[DFT (r2SCAN)] amorphous indium gallium zinc oxide with an atomic ratio of In:Ga:Zn = 2:1:3, O atom (bonded to 1 In, 1 Ga and 2 Zn; 2.54 Å from the defect) at interstitial H (charge -1; as H on metal; nearest metals Zn at 1.7 Å, Zn at 1.7 Å, Zn at 2.6 Å, Zn at 2.7 Å and Zn at 3.0 Å) (remark: not checked against measurements; a learned potential made the glass; usually not the lowest form at this charge; includes a lasting rearrangement of the glass; without the cell's charged background, about 0.2 eV higher per unit of positive charge; with the core hole its sign may differ): initial-state ΔBE(O 1s) vs. the O mean in the defect-free film = 0.66 eV, change in the atom's initial-state O 1s binding energy on introducing the defect = -0.06 eV
[r2SCAN-D4/SMD//B3LYP-D4] HF-induced Si–O bond scission in Si(CH3)(OH)2–OSiH3 (low-k OSG cluster model) in water, 1 M etchant, 4 more waters treated explicitly, associative channel (remark: this method missed its lab check): Δ‡G at 25 °C (greatest increase from the reactants or any preceding local minimum) = 59.4 kJ/mol, lg(k/s⁻¹) per bond from Eyring theory at 25 °C and c(etchant) = 1 mol/L = 2.4
[HSE06 on r2SCAN geometries] amorphous Ga-Zn oxide (Ga:Zn = 2:1), O atom (bonded to 1 Ga and 2 Zn; 3.83 Å from the defect) at an O vacancy (charge +2; the missing O was bonded to 2 Ga and 2 Zn; nearest metals Ga at 2.2 Å, Zn at 2.4 Å, Ga at 2.4 Å, Zn at 2.7 Å and Zn at 2.8 Å) (remark: such values missed their lab check; a learned potential made the glass): C_Q (e²qQ/h) of ¹⁷O = 5.52 MHz
[HSE06 on r2SCAN geometries] amorphous indium gallium zinc oxide with an atomic ratio of In:Ga:Zn = 2:3:1, Ga atom (bonded to 4 O; 2.55 Å from the defect) at interstitial H (charge +1; as a hydroxyl; nearest metals Ga at 2.4 Å, In at 2.5 Å, Ga at 2.5 Å, Ga at 2.8 Å and Ga at 3.0 Å) (remark: such values missed their lab check; a learned potential made the glass; includes a lasting rearrangement of the glass): C_Q(⁷¹Ga) = 16.0 MHz